{"formula": "MnCo2As2", "sg": "P-3m1", "xc": "PBEsol", "magnetic moment [μB per atom]": 0.48}
{"formula": "TaCo5Cu2 intermetallic", "sg": "I4/mmm, tetragonal", "xc": "PBEsol", "remark": "doubtful: it relaxed to a cell whose proportions differ from the given one's by over 8%", "magnetic moment [μB per atom]": 0.58}
{"formula": "Cu5Co2PtNi6 intermetallic", "sg": "Cm, monoclinic", "xc": "r²SCAN", "magnetic moment [μB per atom]": 0.56}
{"formula": "Fe4Ni intermetallic", "case": "(10-11) slab, approximately 8 Å thick, {733} in cubic notation", "xc": "r²SCAN", "magnetic moment [μB per atom]": 2.42}
{"formula": "H2V2O5(100) surface", "sg": "C2/m, monoclinic", "case": "d_slab = 17.9 Å", "xc": "HSE06", "magnetic moment [μB per atom]": 0.22}
{"formula": "Ag2CrBr6 (silver chromium bromide)", "sg": "R-3, rhombohedral", "case": "2D form, 2 layers thick", "xc": "MGGAC", "magnetic moment [μB per atom]": 0.22}
{"formula": "Co2AgAl4 intermetallic", "sg": "R-3m, rhombohedral", "case": "(11-20) slab, d_slab = 7.0 Å", "xc": "MS0", "magnetic moment [μB per atom]": 0.34}
{"formula": "V2Ni3 intermetallic", "sg": "Cmcm, orthorhombic", "xc": "HSE06", "magnetic moment [μB per atom]": 0.69}